DFT results

an extra Cu atom in amorphous SrTiO3, Fermi level at mid-gap by r²SCAN (remark: not checked against measurements; a learned potential made the glass) → stable charge state q 1 e
an extra In atom in fluorosilicate glass (SiOF) with 7% F, Fermi level at mid-gap by r²SCAN (remark: not checked against measurements; the glass is a bond-switching model) → stable charge state q 1 e
an extra K atom in amorphous Zr2Al2O7, Fermi level at mid-gap by r²SCAN+rVV10 on r²SCAN geometries (remark: not checked against measurements; a learned potential made the glass) → stable charge state q 1 e
Mg_i in amorphous GeO2, Fermi level in the centre of the gap by r²SCAN (remark: not checked against measurements; a learned potential made the glass) → stable charge state q 2 e
SiC in P63mc, interstitial Na at the C core of the basal 90° Shockley partial, 4H polytype, Burgers vector 1/3⟨1-100⟩, line along ⟨11-20⟩, glide plane (0001), core structure: glide set, with the double-period reconstruction, one defect per 12.3 Å of line by HSE06 on r²SCAN geometries (remark: not checked against measurements) → equilibrium charge state q at the dislocation core for EF = E_VBM + Eg/2 1 e, most stable charge state in the bulk with the Fermi level at mid-gap 1 e, (+1/0) transition level above the bulk valence band maximum for the defect at the dislocation core 1.76 eV, (0/-1) transition level above the bulk valence band maximum for the defect at the dislocation core 1.83 eV
normal-density amorphous SiO2 prepared by bond switching with a single Ga interstitial, Fermi level in the centre of the gap by DD-PBE0 on r²SCAN geometries (remark: not checked against measurements; the glass is a bond-switching model) → stable charge state q 1 e
a-SiOₓ with x = 1.5 and one extra Al atom, Fermi level in the centre of the gap by PBEsol on r²SCAN geometries (remark: not checked against measurements; the glass is a bond-switching model; no lower charge was tried) → stable charge state q 0.00 e
excess Al atom dissolved in P-doped SiO2 glass with P:Si of 1:8, Fermi level in the centre of the gap by PBEsol on r²SCAN geometries (remark: not checked against measurements; the glass is a bond-switching model) → stable charge state q 1 e